LAK on r²SCAN geometries gives a Ga atom (bonded to 4 O; 3.68 Å from the defect) at an O vacancy holding two H (charge 0; as two H on metals; the missing O was bonded to 2 In, 1 Ga and 1 Zn; nearest metals Ga at 1.7 Å, Zn at 2.0 Å, In at 2.2 Å, In at 2.6 Å and Zn at 3.3 Å) in amorphous InGaZnO4 (cooled at 3 K/ps) (remark: such values missed their lab check; a learned potential made the glass) a ⁷¹Ga QCC (C_Q) of -18.0 MHz.